We ran DFT-LDA on cubic zinc-blende AlN with 4.17% of the cations substituted by Sr and 4.17% by Zr (fully relaxed Al44Sr2Zr2N48 supercell, one special quasi-random structure) (remark: not checked against measurements) and found that its a is 4.411 angstrom.

We ran r²SCAN on zinc blende AlN with In on 16.7% of the cation sites and Gd on 16.7% of the cation sites (stress-free, one quasi-random Al32In8Gd8N48 cell) (remark: not checked against measurements) and found that its a is 4.626 angstrom.

When zinc and tungsten co-doped GaN, rocksalt phase, at 6.25% and 2.08% of the cation sites, respectively (fully relaxed Ga44Zn3WN48 supercell, one special quasi-random structure) is calculated with GGA-PBEsol (remark: not checked against measurements), the a is 4.233 angstrom.

When BaTiO3 perovskite (1 Y replacing Ti, 1 H interstitial, 8-f.u. cell) (minimum-energy configuration among those sampled, fully optimized, P1 symmetry, a ≤ b ≤ c in pseudocubic notation) is calculated with r2SCAN+rVV10 (remark: not checked against measurements), the lattice constant a is 4.028 angstrom, the b lattice parameter is 4.066 angstrom, the lattice constant c is 4.134 angstrom, the volume per formula unit is 67.70 Å^3, the mean angle subtended at a shared anion by adjacent octahedral cations is 171.0 degrees and the max. cell-angle deviation from 90° is 0.3 degrees.

We ran r2SCAN+rVV10 on layered hexagonal (held flat) ZnO with Be on 8.33% of the cation sites (clamped to the wurtzite phase's (0001) plane at -2% biaxial strain, one quasi-random Zn44Be4O48 cell) (remark: not checked against measurements) and found that its a is 3.115 angstrom and its c is 5.322 angstrom.

When magnesium and silicon co-doped AlN, hexagonal BN-like polymorph with planarity enforced, 8.33% and 8.33% of cation sites respectively (epitaxially strained to the (0001) plane of the wurtzite phase at 0% biaxial strain, single Al40Mg4Si4N48 SQS) is calculated with DFT-LDA (remark: not checked against measurements), the a is 3.094 angstrom and the c is 4.355 angstrom.

We ran r²SCAN on tetragonal tantalum trialuminide (TaAl3) [I4/mmm, tetragonal] (D0_22 structure, held at a fixed hydrostatic pressure of 8 GPa) and found that its lattice constant a is 3.770 angstrom and its lattice constant c is 8.349 angstrom.

We ran r2SCAN+rVV10 on TiO2 (anatase, 16 f.u. cell, 1 C in place of Ti) (stress-free, space group P1, the ideal anatase cell's axes a ≤ b) (remark: not checked against measurements) and found that its lattice constant a is 3.769 angstrom, its b lattice parameter is 3.796 angstrom, its lattice constant c is 9.492 angstrom, its volume per formula unit is 33.95 Å^3 and its max. cell-angle deviation from 90° is 0.7 degrees.

We ran DFT-LDA on zinc blende BeO doped with 33.3% Mg on the cation sites (fully relaxed Be32Mg16O48 supercell, one special quasi-random structure) (remark: not checked against measurements) and found that its a is 4.013 angstrom.

We ran HSE on wurtzite-type ZnO with cobalt substituted on 25% of the cation sites (fully relaxed Zn36Co12O48 supercell, one special quasi-random structure) (remark: not checked against measurements; an electronic state is unsure) and found that its a is 3.254 angstrom and its c is 5.219 angstrom.

We ran r2SCAN+rVV10 on the Ruddlesden–Popper (RP) compound Sr4Hf3O10 ((001)-oriented film under 0% biaxial strain, space group P21/c, axes of the ideal Ruddlesden-Popper cell with a ≤ b) (remark: not checked against measurements; the Ruddlesden-Popper cell can't hold tilts that may lower it) and found that its lattice constant a is 4.079 angstrom, its b lattice parameter is 4.079 angstrom, its lattice constant c is 28.991 angstrom, its volume per formula unit is 241.22 Å^3, its mean angle subtended at a shared anion by adjacent octahedral cations is 159.0 degrees and its max. cell-angle deviation from 90° is 0.2 degrees.

When Zn-substituted perovskite BaZrO3 (1 Zn on Ba sites per 8 formula units) (at zero stress, P1 phase, pseudocubic a ≤ b ≤ c) is calculated with DFT-LDA (remark: not checked against measurements), the lattice constant a is 4.116 angstrom, the b lattice parameter is 4.140 angstrom, the lattice constant c is 4.148 angstrom, the volume per formula unit is 70.67 Å^3, the mean angle subtended at a shared anion by adjacent octahedral cations is 164.9 degrees and the max. cell-angle deviation from 90° is 0.7 degrees.

We ran r²SCAN on the polar Pca2₁ phase of HfO2 with 6.25 cat.% K and compensating vacancies on 4.69% of O sites (fully relaxed Hf30K2O61 supercell, one special quasi-random structure) (remark: not checked against measurements; the polar phase is strongly distorted) and found that its a is 5.229 angstrom, its unit-cell parameter b is 5.048 angstrom and its c is 5.115 angstrom.

When cubic zinc-blende GaN with 12.5% of the cations substituted by Mg and 12.5% by Ge (fully relaxed Ga36Mg6Ge6N48 supercell, one special quasi-random structure) is calculated with DFT-LDA (remark: not checked against measurements), the a is 4.473 angstrom.

When TiO2 in the rutile structure with Ti partially replaced by Sc and P (1 and 1, respectively, in 16 formula units) (lowest-energy ordering among those sampled, stress-free, SG Fmm2, parent rutile axes labelled so that a ≤ b) is calculated with r2SCAN+rVV10 (remark: not checked against measurements), the lattice constant a is 4.564 angstrom, the b lattice parameter is 4.564 angstrom, the lattice constant c is 2.948 angstrom and the volume per formula unit is 30.69 Å^3.

When zinc blende ZnO with Na on 8.33% of the cation sites and Ga on 8.33% of the cation sites (stress-free, one quasi-random Zn40Na4Ga4O48 cell) is calculated with r²SCAN (remark: not checked against measurements), the a is 4.579 angstrom.